Compound	Space group	System	Method	Remark	Result
monoclinic BiInSb2Se6	Cm	freestanding sheet, 1 monolayer	HSE06+D3	-	mean nearest-neighbor separation 2.748 Å; height difference Δz between the highest and lowest atoms 6.772 Å; unit-cell parameter a 4.009 Å; cell parameter along the b axis 7.042 Å
orthorhombic Zr-Ru-Al compound ZrRuAl	Cmcm	-	PET-MAD-S 1.6 (machine-learned potential)	-	softest optical mode frequency at q = 0 (negative if unstable) 126.6 cm^-1
tetragonal Cu-In compound CuIn2	I4_1/acd	V_In^0 center (11-fold site), supercell of 24 atoms, under copper-rich conditions	DFT-PBEsol	-	defect formation enthalpy ΔHf 1.08 eV
monoclinic indium gallium aluminum nitride (In6GaAlN8)	Pm	V_N^0 center (site 6 of 8), 32-atom supercell	DD-PBE0	doubtful	net spin magnetisation per cell 1 Bohr magnetons
trigonal vanadium disilicide	P3_212	-	DFT-PBEsol	-	DOS near EF (about ±0.4 eV) 0.470 states/eV per atom
rhombohedral Ba-Cu-In compound BaCu2In	R-3m	Sn_In center, on 1 of 8 sublattice sites	DFT-PBEsol	-	substitution energy E_sub -0.47 eV
tetragonal lanthanum zinc aluminum silicide (LaZnAl2Si)	I4mm	Sr_La center, on 1 of 9 sublattice sites	optB88-vdW	doubtful: it includes the strain energy of another functional's geometry	substitution energy E_sub 0.37 eV
monoclinic cobalt chromium phosphide (CoCrP2)	P2_1/m	-	DFT (LDA)	-	DOS near EF (about ±0.2 eV) 0.603 states/eV per atom